Calculated properties

GaInAsSb [R3m], (11-20) surface, 6.5 Å film; PBE; ionization energy 4.6 eV
KNaAlGaTe4 [I222]; PBE; volume 32 Å³ per atom
InGaNAs [R3m], neutral As-on-Ga antisite, 28-atom simulation cell, with respect to the elemental phases; PBEsol; formation energy 1.9 eV
layered lithium cobalt oxide [R-3m], Zn-on-Co substitution, 1 out of 7; PBEsol; lattice constant a 2.834 Å; lattice constant c 13.90 Å; mean distance from the doped site to its 6 nearest neighbours 2.058 Å; change in volume per atom 2.144 %
hafnium germanate [P21/m]; LDA; formation energy -2.8 eV per atom
V2RuCoGe2(1 0 0) surface [Pmn21], 9.4 Å thin film; PW91 (remark: doubtful: it includes the strain energy of another functional's geometry); surface energy 1.6 J/m²
KNaTe(0 0 1) surface [Pnma], 4.7 Å thin film; PBEsol; ionization energy 3.2 eV
AlCu, slab model of the (100) surface, thickness ~9 Å, Ti replacing the outermost Al atoms; PBEsol; mean distance to the nearest neighbour 2.467 Å; height between the outermost atoms 7.443 Å; distance from a replaced site to the nearest atom of the rest of the film 2.509 Å
MgSn5O6 [Pmm2]; SevenNet-l3i5+D3(BJ) (machine-learned potential); lowest optical phonon at the zone centre (negative if imaginary) 48.83 cm⁻¹
pyrite FeS2 [Pa-3]; PBE; lattice constant a 5.405 Å; vs experiment: a = 5.4 Å (pyrite, natural mineral, XRD Rietveld)
lithium gallate(0 0 1) surface [I41/amd], 4.3 Å thin film; PBEsol; ionization energy 5.8 eV
TiTaSi4 [C2/m]; PBEsol; formation energy -0.5 eV per atom
Cd2SeTe [P1], neutral Te-site vacancy (site 1 of 3), 24-atom simulation cell, with respect to the elemental phases; PBEsol; formation energy 2.4 eV
K2BaSi4 [Ima2], neutral Ba-site vacancy (16-fold site), 28 atoms/cell; PBE0; calculated widest gap near the Fermi level 2.145 eV; calculated gap between filled and empty levels 2.145 eV
niobium disulfide, neutral Nb-on-S antisite in a sheet, 36-atom host supercell, S-rich regime; SevenNet-l3i5 (machine-learned potential); formation energy 5.6 eV
CdAs(0 0 1) surface [Pbca], 8.2 Å thin film; LDA; electron affinity 4.0 eV